Calculated properties

amorphous InGaZnO4 (cooled at 3 K/ps), O atom (neighbours Ga at 1.85 Å (which has 3 O), In at 2.18 Å (5 O), In at 2.20 Å (6 O); 3.18 Å from the defect) at an O vacancy (charge +1; the missing O was bonded to 1 Ga and 3 Zn; nearest metals Ga at 1.8 Å, Zn at 2.1 Å, Zn at 2.9 Å, Zn at 3.1 Å and Ga at 3.3 Å) / DFT-r2SCAN (remark: a learned potential made the glass; it may ionize in a larger cell; this form is never the stable one in HSE06) / integrated s spin density within the atom's PAW sphere: 0.005 electrons / np↑ − np↓ within the atomic PAW sphere: 0.052 electrons